crystal; space group; case; theory; remark; result
NiAl2; Immm; (001) surface, 8.0 Å film; DFT (PBE); -; near-Fermi-level density of states (DOS, window half-width ≈ 0.2 eV) 0.558 states/eV per atom
ScSbSeTe2; R3m; -; DFT (PBE); doubtful; near-Fermi-level density of states (DOS, window half-width ≈ 0.2 eV) 0.020 states/eV per atom
WMoSi4; P4/mmm, No. 123; -; DFT (PBEsol); -; near-Fermi-level density of states (DOS, window half-width ≈ 0.2 eV) 0.086 states/eV per atom
NbC(110); F-43m, No. 216; 13.7 Å slab; revPBE; -; near-Fermi-level density of states (DOS, window half-width ≈ 0.2 eV) 0.464 states/eV per atom
HfZrN2(100); Pmmn, No. 59; 4.7 Å slab; DFT (r2SCAN); -; near-Fermi-level density of states (DOS, window half-width ≈ 0.2 eV) 0.568 states/eV per atom
Sc2Ni2In(100); P4/mbm, No. 127; 7.1 Å slab; DFT (PBEsol); doubtful; near-Fermi-level density of states (DOS, window half-width ≈ 0.2 eV) 0.689 states/eV per atom
ZrAs2; Pnma; (001) surface, 18.2 Å film; DFT-LDA; doubtful; near-Fermi-level density of states (DOS, window half-width ≈ 0.2 eV) 0.093 states/eV per atom
ZrWC2(11-20); P-6m2, No. 187; 6.1 Å slab; AM05; doubtful; near-Fermi-level density of states (DOS, window half-width ≈ 0.2 eV) 0.352 states/eV per atom
ScAu3(0001); P63/mmc, No. 194; 9.6 Å slab; DFT (PBEsol); doubtful; near-Fermi-level density of states (DOS, window half-width ≈ 0.2 eV) 0.672 states/eV per atom
NiGe; -; (100) surface slab, film thickness ~8 Å; DFT (PBE); -; near-Fermi-level density of states (DOS, window half-width ≈ 0.2 eV) 0.559 states/eV per atom
TiNbN2(001); I41/amd, No. 141; 8.6 Å slab; DFT-LDA; -; near-Fermi-level density of states (DOS, window half-width ≈ 0.2 eV) 0.478 states/eV per atom
NbMoB4; P6/mmm; (11-20) surface, 9.2 Å film; DFT (PBE); -; near-Fermi-level density of states (DOS, window half-width ≈ 0.2 eV) 0.448 states/eV per atom
PdNi2(101); I4/mmm, No. 139; 10.3 Å slab; DFT-LDA; -; "near-Fermi-level density of states (DOS, window half-width ≈ 0.2 eV) 1.916 states/eV per atom; spin polarisation in the vicinity of the Fermi level -78.98 %; largest local magnetic moment (spin contribution) 0.834 μB"
C54-TiSi2(001); -; 12.8 Å slab; DFT (PBEsol); -; near-Fermi-level density of states (DOS, window half-width ≈ 0.2 eV) 0.589 states/eV per atom
orthorhombic FeB4; -; -; DFT (PBEsol); -; near-Fermi-level density of states (DOS, window half-width ≈ 0.2 eV) 0.310 states/eV per atom
TiVGe2Si2(110); F222, No. 22; 6.3 Å slab; DFT (PBE); -; near-Fermi-level density of states (DOS, window half-width ≈ 0.2 eV) 0.630 states/eV per atom